Formula & Case & Method & Remark & Isotropic ¹¹⁵In hyperfine coupling [MHz] & Principal ¹¹⁵In hyperfine value (smallest in size) [MHz] & Principal ¹¹⁵In hyperfine value (middle in size) [MHz] & Principal ¹¹⁵In hyperfine value (largest in size) [MHz] \\
\hline
reduced-density amorphous InGaZnO₄ (ρ = 4.75 g cm⁻³) & In atom (neighbours O at 2.05, 2.12 and 2.15 Å; nearest metal Zn at 3.04 Å; 3.51 Å from the defect) with the most spin in its sphere at an O vacancy holding one H (charge 0; as H on metal; the missing O was bonded to 1 Ga and 2 Zn; nearest metals Ga at 1.7 Å, Zn at 2.8 Å, Zn at 2.8 Å, In at 3.0 Å and In at 3.6 Å) & LAK on r²SCAN geometries & not checked against measurements; a learned potential made the glass; the isotropic part lacks core polarization; this form is never the stable one in HSE06 & 6971 & 6859 & 6862 & 7192 \\
amorphous In-Ga-Zn oxide (In:Ga:Zn = 2:3:1) & In atom (neighbours O at 2.07, 2.09, 2.14, 2.15 and 2.46 Å; nearest metal In at 3.27 Å; 4.1 Å from the defect) at an O vacancy with one H 3.0 Å away (charge 0; as H on metal; the missing O was bonded to 2 Ga and 1 Zn; the metals nearest to the vacant site are Zn at 2.1 Å, In at 2.1 Å, In at 2.5 Å, Ga at 3.2 Å and Ga at 3.6 Å) & HSE06 on r²SCAN geometries & not checked against measurements; a learned potential made the glass; this method's Ga and In couplings were 30 to 70% too small in two measured radicals; the isotropic part lacks core polarization; this form is never the stable one in HSE06 & 84.1 & 83.4 & 83.5 & 85.2 \\